Calculated properties

r²SCAN+rVV10 predicts that HfBr4 on amorphous Si2N2O with NH2, OH and NH surface densities of 1.7, 3.4 and 3.4 nm⁻² (undissociated, 0.85 molecules/nm²) (remark: one small patch, and a learned potential made the glass; the surface is metastable, as it has a lower form) has a shortest Hf_ads–N_surf bond distance of 2.38 Å, a minimum H-bond length, surface O-H···Br (H···acceptor distance) of 2.37 Å and a largest change in Br–Hf bond distance upon adsorption of 0.132 Å. rev-vdW-DF2 gives adsorbed HfBr4 on clean TiN(100) (undissociated, 0.86 molecules/nm²) a shortest Hf_ads–N_surf bond distance of 2.04 Å. rev-vdW-DF2 gives Hf(cyclo[CCHCHCHCH])Cl3 adsorbed on Hf/N-terminated HfN(100) a smallest bond length between Hf of the adsorbate and N of the surface of 2.13 Å, a shortest bond between an Hf atom of the adsorbate and an Hf atom of the surface of 3.02 Å, a smallest bond length between C of the adsorbate and Hf of the surface of 2.37 Å, a smallest bond length between Cl of the adsorbate and Hf of the surface of 2.60 Å, a r(Hf–C) within the adsorbate of 2.30 Å and a longest intra-adsorbate C-C bond length of 1.46 Å.